First-principles data

compound; space group; case; theory; nearest-neighbour distance d_NN of Pt (neighbour: Sb), charge +1 [Å]; distance of the Pt atom from the lattice site, charge +1 [Å]; nearest-neighbour distance d_NN of Pt (neighbour: Sb), charge 0 [Å]; distance of the Pt atom from the lattice site, charge 0 [Å]; nearest-neighbour distance d_NN of Pt (neighbour: Sb), charge -1 [Å]; distance of the Pt atom from the lattice site, charge -1 [Å]
ordered Ga₀.₅Al₀.₅Sb; P-4m2, no. 115; Pt_{Ga}, ordered phase of the alloy; HSE06; 2.56; 0.17; 2.58; 0.13; 2.57; 0.07